DFT results

Tl2MnO4 [C2/m] was studied in r2SCAN+rVV10, where its formation energy per atom equals -1.25 eV atom⁻¹.

Ta6InGa [Pm-3] was studied in DFT (r2SCAN), where its ρ_calc equals 14.72 g/cm³, its ΔE vs. competing phases equals 102 meV/atom, its cohesive energy per atom equals 6.63 eV atom⁻¹ and its DOS at the Fermi level equals 1.52 per eV per atom.

Within DFT (r2SCAN), Ca5Rh9B2Bi2 [P-6m2] is found to have a volume per atom of 17.6 Å³/atom.

Within r2SCAN+rVV10, Mg3PoSe2 [I-4m2] is found to have a ρ_calc of 4.18 g/cm³, a ΔE vs. competing phases of 45 meV/atom and a cohesive energy per atom of 3.40 eV atom⁻¹.

Within G0W0 with spin-orbit coupling, InGaSeS2 [Cmc2_1] is found to have a calculated band gap E_g of 2.64 eV.

La3Zr2SbSe2 [P4/mmm] was studied in DFT-PBE, where its formation energy per atom equals -1.16 eV atom⁻¹.

Sr2RuH5 [P4/mmm] was studied in DFT (r2SCAN), where its ρ_calc equals 4.33 g/cm³, its ΔE vs. competing phases equals 97 meV/atom, its cohesive energy per atom equals 3.26 eV atom⁻¹ and its DOS at the Fermi level equals 0.20 per eV per atom.

Within DFT (r2SCAN), Ti5Mo2C3N4 [R3m] is found to have a shear elastic modulus of 214 GPa and an E of 522 GPa.